Computed values

lonsdaleite (C) in P63/mmc, hexagonal by PET-OMAD-S (machine-learned potential) -> G_Hill 491.5 GPa, Young's modulus E in the Hill approximation 1067 GPa, highest Gamma-point phonon wavenumber of the calculated cell 1281 cm^-1, Hill-averaged Poisson ratio 0.086, v_L (polycrystal) 17.51 km/s, polycrystalline shear wave velocity 11.79 km/s; vs experimental value: C (diamond, Fd-3m): shear modulus 520 GPa, Young's modulus 1000 GPa (298 K), Poisson's ratio 0.068 (treated as isotropic solid), longitudinal speed of sound 18299 m/s, transverse speed of sound 12300 m/s
SrCaAl4O8 in F-43m by DFT (r2SCAN) -> calculated E_gap 4.33 eV
CdPbF6 in R-3, rhombohedral by N12 (remark: doubtful: it includes the strain energy of another functional's geometry) -> formation energy -2.10 eV atom⁻¹
ordered Cs0.5Li0.5CuBr2 in I222, orthorhombic, ε_[100] = -0.5%, uniaxial by DFT (r2SCAN) -> unit-cell parameter a 6.641 Å, b lattice parameter 8.490 Å, length of lattice vector c 9.157 Å, density 3.773 g/cc, average nearest-neighbor distance 2.478 Å, shortest Li–neighbor distance in the first coordination shell 2.550 Å